Calculated properties

rhombohedral Ba<sub>3</sub>Sr<sub>4</sub>O<sub>7</sub> (No. 166) by r²SCAN+rVV10 → D<sub>calc</sub> 5.57 g cm⁻³, formation energy with respect to competing phases 22 meV per atom, atomization energy per atom 5.39 eV atom⁻¹
rhombohedral ZnAlSbS (No. 160) by r²SCAN+rVV10 → D<sub>calc</sub> 4.19 g cm⁻³, formation energy with respect to competing phases 80 meV per atom, atomization energy per atom 3.35 eV atom⁻¹
Ca5Sb2Te2 (Cmce) by r²SCAN+rVV10 → D<sub>calc</sub> 4.15 g cm⁻³, formation energy with respect to competing phases 33 meV per atom, atomization energy per atom 3.92 eV atom⁻¹
triclinic Ge<sub>15</sub>RuTe<sub>8</sub>Se<sub>8</sub> (No. 1) by r²SCAN → D<sub>calc</sub> 5.84 g cm⁻³, formation energy with respect to competing phases 119 meV per atom, atomization energy per atom 3.28 eV atom⁻¹
monoclinic Ti<sub>3</sub>SnO<sub>8</sub> (No. 10) by r²SCAN → D<sub>calc</sub> 4.99 g cm⁻³, formation energy with respect to competing phases 26 meV per atom, atomization energy per atom 6.27 eV atom⁻¹
monoclinic LaSb<sub>3</sub>O<sub>9</sub> (No. 11) by r²SCAN → D<sub>calc</sub> 6.40 g cm⁻³, formation energy with respect to competing phases 39 meV per atom, atomization energy per atom 4.83 eV atom⁻¹
rhombohedral CeNi(BO<sub>3</sub>)<sub>2</sub> (No. 148) by r²SCAN+U → D<sub>calc</sub> 4.95 g cm⁻³, formation energy with respect to competing phases 29 meV per atom
L21 Pd<sub>2</sub>TiIn by r²SCAN → D<sub>calc</sub> 9.51 g cm⁻³, formation energy with respect to competing phases -26 meV per atom, atomization energy per atom 4.44 eV atom⁻¹, DOS(E<sub>F</sub>) 0.84 per eV per atom